| Formula | Space group | Method | Remark | E$_{form}$ [eV atom⁻¹] |
|---|---|---|---|---|
| NiAs-type titanium(II) telluride | P6$_3$/mmc | PBEsol | - | -0.7 |
| trigonal Hg1 Mg2 S4 Zn1 | P3m1 | r2SCAN | - | -1.1 |
| Fe5In | Cmmm | BEEF-vdW | doubtful: it includes the strain energy of another functional's geometry | 0.2 |
| tetragonal In1 Ru3 Ta8 | P4/mmm | BEEF-vdW | - | -0.1 |
| monoclinic La2 Nb1 O8 Ta1 | P2 | r2SCAN | - | -3.5 |
| HfSTe | R-3m | r2SCAN+rVV10 | - | -1.4 |
| rhombohedral Al4 Au1 Gd1 Ge2 | R-3m | SevenNet-l3i5 (machine-learned potential) | - | -0.5 |
| orthorhombic Cd1 S3 Te2 Zn4 | Imm2 | SCAN | doubtful: it includes the strain energy of another functional's geometry | -0.7 |
| cubic Pb2 Se1 Te1 | Fd-3m | MACE-MPA-0 (machine-learned potential) | - | -0.5 |
| trigonal Ir1 Ni2 Ru7 | P3m1 | r2SCAN | - | 0.1 |
| tetragonal Ag2 Al1 Ga1 Se4 | I-4 | PET-OMAD-S (machine-learned potential) | - | -0.5 |
| Cu10AlSn | P-62m | r2SCAN | - | 0.0 |
| rhombohedral Br6 Mg1 Ti1 | R-3 | SevenNet-l3i5 (machine-learned potential) | - | -1.3 |
| IrSnSe4 | P2/m | HSE06+D3(BJ) | - | -0.4 |
| hexagonal Au1 In4 La12 Ni1 | P-62m | optPBE-vdW | - | -0.4 |
| tetragonal Co4 Nb1 Ti5 | P4/mmm | PET-OMat-S (machine-learned potential) | - | -0.3 |
| tetragonal Ca2 O4 Re1 | I4/mmm | WC | doubtful: it includes the strain energy of another functional's geometry | -2.5 |
| orthorhombic Au2 Cu3 In2 Ni1 | Amm2 | r2SCAN+rVV10 | doubtful: it includes the strain energy of another functional's geometry | 0.0 |
| cubic Np3 Te4 | I-43d | vdW-DF2 | doubtful: it includes the strain energy of another functional's geometry | -0.9 |
| cubic As3 In4 Sb1 Sn4 | P-43m | HSE06 | doubtful: it includes the strain energy of another functional's geometry | 0.3 |
| tetragonal Mo3 Nb2 Ta1 | I4/mmm | LDA | doubtful: it includes the strain energy of another functional's geometry | -0.1 |
| Ni4CuAgIn6 | P2/m | PBEsol | - | -0.1 |
| orthorhombic Bi1 K1 Mg2 Rb1 Sb1 | Aem2 | SevenNet-0 (machine-learned potential) | - | -0.5 |
| Y2CoNi | P4/mmm | rSCAN | doubtful: it includes the strain energy of another functional's geometry | -0.3 |